First-principles data

formula  symmetry  functional  magnetic moment per atom [μ_B/atom]
C12H8Br2N4Ni  No. 58  r2SCAN+rVV10  0.07
Rb3Co2Cl8 (rubidium cobalt chloride)  No. 166  r2SCAN+U+rVV10  0.00
intermetallic Sr28In11  No. 44  DFT (r2SCAN)  0.03
Ag1 As1 O6 V1  No. 15  DFT (r2SCAN)  0.00
MnNi4Sb (manganese nickel antimonide)  No. 12  DFT (r2SCAN)  0.00
intermetallic Pu3MgAu4  No. 47  DFT (r2SCAN)  0.00
Zr6MnAs2 (zirconium manganese arsenide)  No. 189  DFT (r2SCAN)  0.00
LiInVCl6 (lithium indium vanadium chloride)  No. 163  r2SCAN+U  0.00
K2GaNpCl6 (potassium gallium neptunium chloride)  No. 146  r2SCAN+rVV10  0.40
Ba3 Ni1 O9 Sb2  No. 186  r2SCAN+U  0.00
MnAu2Zn5  I4/mmm  DFT (r2SCAN)  0.00
Rb3NaCr2Cl9 (rubidium sodium chromium chloride)  No. 164  r2SCAN+U+rVV10  0.47
N1 O1 Ti2  No. 123  DFT (r2SCAN)  0.00
Na2AcPaSe4  P2/m  r2SCAN+rVV10  0.00
intermetallic Sc2FeNiGa4  No. 38  DFT (r2SCAN)  0.27
Ag3CuRh2O6 (silver copper rhodium oxide)  No. 12  DFT (r2SCAN)  0.00